Computed values

We ran DFT-PBEsol on a neutral Ti vacancy in ScTi3 [P63/mmc] (24-atom cell, Ti-rich) and found that its formation energy is 2.0 eV.
When orthorhombic lanthanum silver iridium germanide La$_2$AgIr$_3$Ge$_4$ [#21] is calculated with DFT-r2SCAN, the density of states within about 0.4 eV of the Fermi level is 0.553 states/eV per atom.
We ran rVV10 on a neutral vacancy on the Br sublattice (v$_\text{Br}$) (1-fold site) in triclinic VS$_2$N$_3$Br$_2$ [#2] (32-atom cell) (remark: doubtful) and found that its calculated widest gap near the Fermi level is 0.496 eV.
We ran rSCAN on Na substituting for Ti in half-Heusler TiPtGe [F-43m] (1 in 8) (remark: doubtful: it includes the strain energy of another functional's geometry) and found that its substitution energy is 3.3 eV.
When monoclinic Cr-Pd-Pt compound Cr$_2$Pd$_3$Pt$_5$ [#6] is calculated with DFT-PBEsol (remark: not the ground state), the bulk modulus is 182 GPa.
When a neutral N interstitial defect (N$_\text{i}$) in tetragonal MnRhAsO [#129] (32-atom cell, from the pure elements) is calculated with BEEF-vdW (remark: doubtful: it includes the strain energy of another functional's geometry), the formation energy is 2.3 eV.
We ran GAM on orthorhombic Cu$_2$CaSiTe$_4$ [#42] and found that its electron effective mass is 0.64 electron masses.
We ran optPBE-vdW on tetragonal Hf-Fe-Pt compound Hf$_3$FePt$_{12}$ [#123] and found that its density of states within about 0.4 eV of the Fermi level is 0.533 states/eV per atom, its spin polarisation near the Fermi level is -29.32 % and its largest spin moment on one atom is 3.354 μB.
We ran DFT (LDA) on monoclinic Pt-Ag compound Pt$_4$Ag (001) [#12] (17.9 Å film) (remark: doubtful: it includes the strain energy of another functional's geometry) and found that its surface energy is 2.5 J/m².
When a neutral vacancy on the Li sublattice (V$_\text{Li}$) in monoclinic LiHSe [#9] (72-atom cell) is calculated with DFT-r2SCAN (remark: doubtful: the moment doesn't fit the electron count, so bands are partly filled on this k-mesh), the net spin moment of the cell is 0.745 μB and the largest spin moment on one atom is 0.132 μB.
We ran DFT (LDA) on trigonal Zn$_6$S$_5$Se (10$\bar{1}$0) [#157] (11.4 Å film) (remark: doubtful: it includes the strain energy of another functional's geometry) and found that its surface energy is 0.6 J/m².
We ran optPBE-vdW on the (100) surface of NbVO5 [P4/nmm] (6.8 Å film) and found that its electron affinity is 5.3 eV.
We ran PET-OMAD-S (machine-learned potential) on LaRu2B2 [Fddd] (remark: without LO-TO splitting) and found that its highest zone-center phonon is 714 cm⁻¹.
We ran DFT (LDA) on N substituting for O in CaCuO2 [P4/mmm] (1 in 16) (remark: doubtful: it includes the strain energy of another functional's geometry) and found that its substitution energy is 4.3 eV.
When a Ru-on-Fe substitution (Ru$_\text{Fe}$) (site 2 of 3) in tetragonal Fe-Ni compound Fe$_7$Ni [#123] (1 in 28) is calculated with PBEsol+DMFT, the largest lasting moment of a d shell in the paramagnet is 1.006 μB and the largest instantaneous moment of a d shell is 2.050 μB.
When a neutral S-on-Te antisite defect (S$_\text{Te}$) in trigonal ZrPtS$_3$Te [#156] (24-atom cell) is calculated with evGW0@r2SCAN, the calculated widest gap near the Fermi level is 0.902 eV and the calculated gap between filled and empty levels is 0.902 eV.
When tetragonal magnesium tin phosphide MgSnP (100) [#129] (13.1 Å film) is calculated with r2SCAN+SOC (remark: doubtful: it includes the strain energy of another functional's geometry), the surface energy is 0.5 J/m².
When rhombohedral Co-Zn compound Co$_3$Zn (11$\bar{2}$0) [#166] (6.3 Å film) is calculated with HISS (remark: doubtful: the run may have ended in a false, metastable or unconverged electronic or spin state), the density of states within about 0.2 eV of the Fermi level is 0.148 states/eV per atom, the spin polarisation near the Fermi level is 78.81 % and the largest spin moment on one atom is 2.267 μB.
We ran HSE12 on orthorhombic Hg$_2$SeTe (100) [#31] (9.0 Å film) (remark: doubtful: it includes the strain energy of another functional's geometry) and found that its surface energy is 0.1 J/m².
We ran DFT-r2SCAN on Tl2InTiCl6 [R-3] and found that its calculated band gap is 0.6 eV.
We ran HISS on cubic magnesium rhodium antimonide MgRhSb (110) [#216] (8.7 Å film) and found that its calculated band gap is 0.0 eV.
We ran DFT (LDA) on monoclinic Ti-Rh-Co compound Ti$_3$RhCo$_8$ [#10] (remark: doubtful: it includes the strain energy of another functional's geometry) and found that its formation energy is -0.3 eV per atom.
We ran vdW-DF-cx on cubic cobalt zinc silicide Co$_2$ZnSi (110) [#225] (3.9 Å film) and found that its surface energy is 2.4 J/m².
We ran r2SCAN+D3(BJ)-ATM on a Br-on-I substitution (Br$_\text{I}$) in rhombohedral KICl$_2$ [#166] (1 in 7) and found that its substitution energy is 0.3 eV.
When tetragonal Ti-Ta-Al compound Ti$_4$TaAl$_5$ (110) [#123] (7.9 Å film) is calculated with r2SCAN+SOC, the density of states within about 0.2 eV of the Fermi level is 0.886 states/eV per atom.
We ran DFT-PBEsol on tetragonal Mn-Ni-Al compound MnNiAl$_2$ [#123] and found that its volume is 12 Å³ per atom.
When tetragonal Hf-Ta-Al compound HfTa$_2$Al$_2$ [#127] is calculated with MACE-MPA-0 (machine-learned potential), the formation energy is -0.2 eV per atom.
We ran DFT-r2SCAN on orthorhombic Ti-Ru compound Ti$_3$Ru (010) [#71] (13.3 Å film) and found that its work function is 4.5 eV.
When triclinic Y$_2$Ga$_2$I$_5$Cl$_3$ [#1] is calculated with r2SCAN+rVV10, the bulk modulus is 11 GPa.
We ran r2SCAN+rVV10 on MgPb7Se4S4 [Cm] (remark: doubtful: it includes the strain energy of another functional's geometry) and found that its formation energy is -0.8 eV per atom.
When orthorhombic MoReS$_2$Te$_2$ (110) [#44] (5.0 Å film) is calculated with PET-OMat-S (machine-learned potential), the surface energy is 0.6 J/m².
We ran r2SCAN-L on Cu substituting for Sn in Sr3Sn2O7 [Cmcm] (1 in 4) (remark: doubtful: it includes the strain energy of another functional's geometry) and found that its substitution energy is 5.1 eV.